HSE gives La on Hf's site next to Si on Hf's site in monoclinic HfO2 (P21/c) (remark: some electrons of La_Hf–Si_Hf(-3) may be the host's own; some electrons of Si_Hf(-2) may be the host's own) a binding energy of the complex (energy cost of separating the pair) for La_Hf^{-1} + Si_Hf^{-2} ⇌ (La_Hf–Si_Hf)^{-3} of 0.03 eV.